optB88-vdW predicts that CuIn₂AsTe₂ in F222, no. 22 has a calculated band gap of 0.00 eV.

PBEsol predicts that the (001) surface plane of Ti₃W in Cmcm, no. 63 (film 6.6 angstroms in thickness) has a calculated band gap of 0.00 eV.

HSE06 predicts that the (112̄0) surface plane of CdZn₄Se₄Te in R3m, no. 160 (film 4.1 angstroms in thickness) has a calculated band gap of 3.23 eV.

PBEsol+DMFT predicts that the (110) surface plane of MgTaNi₂ in P4/mmm, no. 123 (film 4.3 angstroms in thickness) has a calculated band gap of 0.00 eV.

HSE06 predicts that CsAsH in C2/m, no. 12 has a calculated band gap of 1.23 eV.

HISS+SOC predicts that the (010) surface plane of ZnSnAsSb in Cc, no. 9 (film 4.3 angstroms in thickness) has a calculated band gap of 1.32 eV.

r2SCAN gives the (112̄0) surface plane of Nb₂SC MAX phase (film 8.2 angstroms in thickness) a calculated band gap of 0.00 eV. As measured, bulk Nb2SC (P63/mmc) has a band gap of 0 eV (a metal, no gap).

HSE06 gives Cs₂LiAgBr₂Cl₂ in Pmm2, no. 25 a calculated band gap of 3.76 eV.

HSE06 gives the (110) surface of Sc5MnCu4 in P4/mmm (4.5 Å film) a calculated band gap of 0.00 eV.

HSE06 gives the (010) surface plane of Ga₂AlB₂As₅ in Cm, no. 8 (film 3.7 angstroms in thickness) a calculated band gap of 2.07 eV.

HISS predicts that Cr₂Al in P3̄m1, no. 164 has a calculated band gap of 0.00 eV.

DD-r2SCANH gives Li₂TeF₆ in P312, no. 149 a calculated band gap of 6.58 eV.